Computed values

According to rVV10, W replacing In (WIn) (site 1 of 2) in In$_3$Te$_4$ (space group No. 166) (1 in 12) has an average DOS within approximately ±0.4 eV of the Fermi level of 0.494 states/eV per atom.